1. the gas-phase dissociative electron attachment e⁻ + FeCp(SiH3)(CO)2 → Fe(SiH3)(CO)2 + Cp⁻: r2SCAN-D4//ωB97X-D3(BJ) (remark: not checked against measurements; the double hybrid and the other functionals disagree; a ground state's spin is unsure) reaction threshold energy from thermochemistry at 0 K 2.64 eV
2. Br⁺ + Zr + 2e⁻ channel in the electron ionization of gas-phase ZrBr: B2GP-PLYP-D3(BJ)//ωB97X-D3(BJ) (remark: not checked against measurements; includes a large, rough spin-orbit shift; a ground state's spin is unsure; an atom's spin-orbit lowering may be too small) reaction threshold energy from thermochemistry at 0 K 15.70 eV
3. the gas-phase dissociative ionization e⁻ + SeMe(NHMe) → SeMe⁺ + NHMe + 2 e⁻: ωB97M-V//ωB97X-D3(BJ) (remark: not checked against measurements) reaction threshold energy from thermochemistry at 0 K 11.03 eV
4. reaction PtO(OH)2(g) + e⁻ → PtO(OH)⁺(g) + OH⁻(g) + e⁻: PBE0-D3(BJ)//ωB97X-D3(BJ) (remark: not checked against measurements) reaction threshold energy from thermochemistry at 0 K 10.52 eV